First-principles data

Crystal; Case; Functional; Remark; Result
amorphous In-Ga-Zn oxide (In:Ga:Zn = 3:1:1); "In atom (with a share of the trapped electrons; neighbours O at 2.15, 2.20, 2.24, 2.27 and 2.44 Å; nearest metal In at 2.93 Å; 1.95 Å from the defect) at an O vacancy (charge 0; the missing O was bonded to 3 In and 1 Zn; nearest metals In at 2.0 Å, In at 2.1 Å, Zn at 2.5 Å, In at 2.7 Å and Zn at 2.9 Å)"; HSE06 ΔSCF on r2SCAN geometries; "not checked against measurements; a learned potential made the glass; it may ionize in a larger cell"; In 3d chemical shift in binding energy, referenced to the average of all In sites in the defect-free film -0.70 eV
amorphous In-Ga-Zn-O (In:Ga:Zn = 4:2:3); "In atom (with a share of the trapped electrons; neighbours O at 2.16, 2.19, 2.24 and 2.24 Å; nearest metal In at 3.16 Å; 1.96 Å from the defect) at an O vacancy holding one H (charge -1; as H on metal; the missing O was bonded to 3 In and 1 Zn; nearest metals In at 2.0 Å, In at 2.0 Å, Zn at 2.3 Å, In at 2.7 Å and Zn at 3.2 Å)"; HSE06 ΔSCF on r2SCAN geometries; "not checked against measurements; a learned potential made the glass; it may ionize in a larger cell; metals trap two of the electrons, and in HSE06 such forms are almost never as stable as charge +1; without the cell's charged background, about 0.2 eV higher per unit of positive charge"; In 3d chemical shift in binding energy, referenced to the average of all In sites in the defect-free film -0.93 eV
amorphous In-Ga-Zn oxide (In:Ga:Zn = 10:1:1); "In atom (neighbours O at 2.08, 2.09 and 2.16 Å; H at 1.73 Å; nearest metal In at 3.35 Å; 1.73 Å from the defect) at an O vacancy holding one H (charge +1; as H on metal; the missing O was bonded to 4 In; nearest metals In at 2.0 Å, In at 2.5 Å, In at 2.6 Å, In at 3.4 Å and In at 4.2 Å)"; r2SCAN ΔSCF; "not checked against measurements; a learned potential made the glass; without the cell's charged background, about 0.2 eV higher per unit of positive charge"; In 3d chemical shift in binding energy, referenced to the average of all In sites in the defect-free film 0.43 eV
amorphous InGaO_x (In/Ga = 1/1); "In atom (neighbours O at 2.04, 2.10, 2.10, 2.21, 2.30 and 2.32 Å; nearest metal Ga at 2.85 Å; 3.93 Å from the defect) at an O vacancy (charge +2; the missing O was bonded to 1 In and 2 Ga; nearest metals Ga at 1.7 Å, Ga at 1.8 Å, In at 2.1 Å, Ga at 2.9 Å and Ga at 3.2 Å)"; LAK ΔSCF on r2SCAN geometries; "not checked against measurements; a learned potential made the glass; includes a lasting rearrangement of the glass; without the cell's charged background, about 0.2 eV higher per unit of positive charge"; In 3d chemical shift in binding energy, referenced to the average of all In sites in the defect-free film -0.09 eV
amorphous InGaO_x (In/Ga = 2/1); "metal with a share of the trapped electrons at an O vacancy holding one H (charge -1; with two electrons trapped on metals)"; HSE06 ΔSCF on r2SCAN geometries; "not checked against measurements; a learned potential made the glass; without the cell's charged background, about 0.2 eV higher per unit of positive charge; most sites may ionize in a larger cell; some sites aren't minima in HSE06; some sites include a lasting rearrangement of the glass; most sites are probably less stable than at charge +1"; "min. ΔBE(In 3d) (26 In sites, vs. mean In BE of the defect-free film) -0.85 eV; highest In 3d core-level shift among 26 In sites, relative to the mean In 3d binding energy of the defect-free film -0.12 eV; average In 3d chemical shift for indium bonded to 3 O (3 sites, relative to the mean indium binding energy in the defect-free film) -0.59 eV; In 3d core-level binding energy shift relative to the In average in the defect-free film, averaged over the 3 sites bonded to 3 O and 1 H -0.20 eV; average In 3d chemical shift for indium bonded to 4 O (13 sites, relative to the mean indium binding energy in the defect-free film) -0.49 eV; average In 3d chemical shift for indium bonded to 5 O (4 sites, relative to the mean indium binding energy in the defect-free film) -0.51 eV"
In2O3 (amorphous); "In atom (neighbours O at 2.06, 2.12, 2.19, 2.20 and 2.20 Å; nearest metal In at 3.24 Å), defect-free, quenched sample 6"; r2SCAN ΔSCF; "not checked against measurements; a learned potential made the glass"; In 3d chemical shift in binding energy, referenced to the average of all In sites in the defect-free film 0.18 eV